Calculated properties

Crystal & Case & Theory & Remark & Ground-state charge for an electron chemical potential at the VBM of monolayer WSe₂ [e] & Stable charge state with the Fermi level at the conduction band minimum of monolayer WSe₂ [e] \\
\hline
Se vacancy with added H near the interface of amorphous HfO2 on monolayer WSe2 & d = 1.6 Å from interface 1 into ML WSe₂ & HSE06+D3(BJ) & one site in one model; shallow levels aren't counted; the passivant doesn't stay bonded at the defect; its depth differs with its charge & 1 & -2 \\